Simulation summary

When rhombohedral Al2SeS (space group R3m) is calculated with SevenNet-0+D3(BJ) (machine-learned potential) (remark: without LO-TO splitting), the top zone-centre optical mode is 486 1/cm.
We ran PBE+D3(BJ) on monoclinic GeSSe (space group C2) and found that its computed bandgap is 1.43 eV.
When monoclinic YNbO4 (space group P21) (-0.8% (100) biaxial strain) is calculated with DFT (PBEsol), the strain energy is 1.491 meV atom⁻¹ and the average in-plane stress (tensile positive) is -2.253 GPa.
When trigonal WV3Se7Te (space group P3m1) (constrained to the WMo3Se7Te lattice) is calculated with PBE+D3(BJ), the DOS within ~0.4 eV of EF is 0.401 states/eV per atom, the electron spin polarization in an energy window around EF is -21.76 % and the maximum site-projected spin moment is 0.886 Bohr magnetons.
When monoclinic ZnIn4SnN6 (space group Cm) is calculated with DFT (PBE), the calculated density is 6.547 g cm⁻³, the mean NN distance is 2.109 Å, the cell length a is 6.112 Å, the length of lattice vector b is 10.58 Å, the length of lattice vector c is 5.707 Å and the β (conventional cell) is 90.01 °.
We ran DFT (PBEsol) on a sheet of CdSeMoO6 (+1.5% biaxial strain in its plane) and found that its computed minimum vertical band gap is 3.463 eV.
We ran DFT (PBEsol) on NiSi2 (space group Fm-3m) (+3% uniaxial strain along [001]) and found that its lowest zone-centre optic mode frequency (negative when imaginary) is 299.9 1/cm.
When rhombohedral Al5P3As2 (space group R3m) is calculated with DFT (PBEsol), the cell volume per atom is 21.4 Å³ per atom.
We ran PBE+D3 on Ge2SiN4 (space group R3m) (-1.5% biaxial strain in the (0001) plane) and found that its directionally averaged hole effective mass (harmonic mean) is 0.705 mₑ.
We ran PET-OMAD-S (machine-learned potential) on Mg2CdZnS4 (space group Pm) (+2.25% biaxial strain in the (010) plane) and found that its strain energy is 7.087 meV atom⁻¹ and its average in-plane stress (tensile positive) is 2.251 GPa.
When NbReS4 (space group P-6m2) is calculated with DFT-LDA, the net magnetization is 0.00 Bohr magnetons per atom.
We ran PET-OMat-S (machine-learned potential) on Mg4ZnS2Te3 (space group R3m) and found that its Voigt–Reuss–Hill shear modulus is 15.67 GPa, its VRH Young's modulus is 41.76 GPa, its Poisson's ratio (Voigt–Reuss–Hill average) is 0.332, its polycrystalline longitudinal elastic wave velocity vl is 4.205 km s⁻¹, its vt (polycrystal) is 2.108 km s⁻¹ and its Debye temperature from elastic constants is 229.9 K.